Computed values

Q: What does MS0 give for the point defect v_Te⁰ in tetragonal Pd6TaTe (P4/mmm) (32-atom cell, chemical potentials of the pure elements) (remark: doubtful: it includes the strain energy of another functional's geometry)?
A: The formation energy is 1.7 eV.

Task: estimate the PBEsol result for the point defect Al_i⁰ in monoclinic Al3GaIn4N8 (Pm) (32-atom cell, chemical potentials of the pure elements).
Answer: formation energy 3.4 eV

Q: What does PBEsol give for the point defect S_Sn⁰ in orthorhombic SnPb3SSe3 (Amm2) (32-atom cell, chemical potentials of the pure elements)?
A: The formation energy is 2.2 eV.

Task: estimate the PBEsol result for the point defect Sb_In⁰ in orthorhombic AlGa4In2Sb7 (Imm2) (28-atom cell, chemical potentials of the pure elements).
Answer: formation energy 1.4 eV

Task: estimate the WC result for the point defect v_O⁰ in hexagonal Mg2Ba2Sb2O (P63/mmc) (42-atom cell, chemical potentials of the pure elements) (remark: doubtful: it includes the strain energy of another functional's geometry).
Answer: formation energy 5.5 eV

Q: What does r²SCAN+D3(BJ) give for the point defect v_Al⁰ (site 1 of 3) in monoclinic Al3Ga4As6Sb (Cm) (56-atom cell, chemical potentials of the pure elements) (remark: doubtful)?
A: The formation energy is 3.3 eV.

Task: estimate the PET-OMat-S (machine-learned potential) result for the point defect v_Ge⁰ in cubic PtSnGe (F-43m) (24-atom cell, chemical potentials of the pure elements).
Answer: formation energy 0.5 eV

Task: estimate the HSE06 result for a neutral Ta vacancy (site 4 of 4) in Ta4WTe10 (Cm) (45-atom cell, from the pure elements) (remark: doubtful: it includes the strain energy of another functional's geometry).
Answer: formation energy 3.3 eV

Task: estimate the LAK result for the point defect v_Cu⁰ in cubic CuNi4Ti (F-43m) (24-atom cell, chemical potentials of the pure elements) (remark: doubtful: it includes the strain energy of another functional's geometry).
Answer: formation energy 1.9 eV

Task: estimate the PBEsol result for the point defect v_Se⁰ (site 1 of 2) in rhombohedral Mn4LaSe8 (R-3m) (26-atom cell, chemical potentials of the pure elements).
Answer: formation energy 1.7 eV

Q: What does HSE06 give for the point defect Ar_i⁰ in tetragonal GaIr2Sr2Si (P4mm) (24-atom cell, chemical potentials of the pure elements) (remark: doubtful: it includes the strain energy of another functional's geometry)?
A: The formation energy is 2.7 eV.

Task: estimate the PET-OMat-S (machine-learned potential) result for the point defect v_Rh⁰ in tetragonal Al4RhLaSi2 (P4/mmm) (32-atom cell, chemical potentials of the pure elements).
Answer: formation energy 4.1 eV